Computed values

r2SCAN+rVV10 run on La4As3Se (I4/mmm) finished: net moment = 0.00 μB/atom
r2SCAN run on YNi2Si2 (I4/mmm) finished: energy of formation = -0.87 eV/atom